Simulation summary

| Crystal | Symmetry | Case | Theory | Remark | Result |
|---|---|---|---|---|---|
| B3 beryllium selenide | - | (111) in-plane biaxial strain of -2.4% | AM05 | - | strain energy per atom 11.89 meV/atom; mean in-plane stress (negative in compression) -4.908 GPa |
| VCu3 | P4/mmm, #123 | - | vdW-DF3-opt2 | - | cell volume per atom 11.9 Å^3/atom |
| Ta2Mo5 | I4/mmm, #139 | - | DFT-PBEsol | - | wavenumber of the lowest-lying optical phonon at the Brillouin zone centre (negative if imaginary) 76.64 cm-1 |
| ZrAg5 | P4/mmm, #123 | - | SCAN+rVV10 | - | calculated energy band gap 0.00 eV |
| CuPbAsO4 | P-1, #2 | (001) in-plane biaxial strain of -1.5% | DFT (r2SCAN) | - | longest As–X distance (X = first-shell neighbor) 1.710 angstrom; strain perpendicular to the (001) plane 1.403 % |
| Ba2NiHg | R3m, #160 | - | hybrid DFT (HSE06) | without LO-TO splitting | highest-frequency Γ mode without LO–TO splitting 121 cm-1 |
| La2LuAlS6 | R3 | - | hybrid DFT (HSE06) | - | formation energy from the elements -1.99 eV atom⁻¹ |
| Hf5AlC2 | P-6m2, #187 | - | DFT (r2SCAN) | - | cell volume per atom 17.2 Å^3/atom |
| RuRhPt4Al6 | I4/mmm, #139 | - | DFT-PBEsol | - | density of electronic states g(E) within roughly 0.4 eV on either side of the Fermi level 0.286 states/eV per atom; isotropic shear modulus μ (Hill approximation) 72.40 GPa; VRH-averaged elastic modulus E 193.0 GPa; Γ-point frequency of the computational cell's topmost phonon branch 372.4 cm-1; isotropic Poisson ratio (VRH) 0.333; speed of sound (longitudinal, polycrystalline) 5.042 km s⁻¹ |
| Ba2Cd3Ag | R-3m, #166 | - | rev-vdW-DF2 | - | density of electronic states g(E) within roughly 0.2 eV on either side of the Fermi level 0.870 states/eV per atom |
| Y2GaAlN4 | P3m1 | - | v2-sregTM | - | calculated energy band gap 1.59 eV |
| δ-WN | P-6m2 | - | DFT (r2SCAN) | - | density of electronic states g(E) within roughly 0.2 eV on either side of the Fermi level 0.491 states/eV per atom; Fermi velocity averaged over the Fermi surface 7.398 10⁵ m/s |
| Ti4CoP | I422, #97 | - | PET-OMat-S (machine-learned potential) | - | formation energy from the elements -0.64 eV atom⁻¹ |
| BAl6P6As | R3m, #160 | - | revPBE0 | - | calculated energy band gap 2.12 eV |
| InAl2N3 | I-4m2 | +0.5% biaxial strain in the (001) plane | hybrid DFT (HSE06) | - | calculated direct band gap 2.935 eV |
| CoNiAgIr | Pmm2, #25 | - | DFT-PBEsol | without LO-TO splitting | highest-frequency Γ mode without LO–TO splitting 259 cm-1 |
| ordered Si0.5Sn0.5 | Cm, #8 | at a pressure of 3 GPa | GFN1-xTB (tight binding) | doubtful: this method may have relaxed the cell to another structure than the given one | cell volume per atom 25.1 Å^3/atom |
| ordered ZnS0.4Se0.6 | Imm2, #44 | under uniaxial strain of +2.4% in the [010] direction | MACE-MPA-0 (machine-learned potential) | - | strain energy per atom 2.962 meV/atom; uniaxial normal stress (compression negative) 1.755 GPa |
| Ti2CN | P-3m1, #164 | - | DFT-PBEsol | - | ρph(300 K) in the ab plane 19.01 uOhm cm; e-ph resistivity at 300 K (I ∥ c) 33.98 uOhm cm; electron-phonon coupling constant λ 0.424; electron MFP at 300 K 7.892 nm |
| MgCu2SiSe3Te | Cm, #8 | - | HSEsol+SOC | - | calculated direct band gap 1.742 eV |
| In2SnS | R-3m | - | RPA@r²SCAN | - | formation energy from the elements -0.22 eV atom⁻¹ |
| Nb4GaSi | I422 | - | MS2 | doubtful: it includes the strain energy of another functional's geometry | formation energy from the elements -0.44 eV atom⁻¹ |
| InGa2AlAs4 | Pmm2 | +1.6% biaxial strain in the (100) plane | DFT (r2SCAN) | - | calculated energy band gap 0.69 eV |
| WPt3 | Pm-3m | - | MACE-MPA-0 (machine-learned potential) | - | cell volume per atom 15.9 Å^3/atom |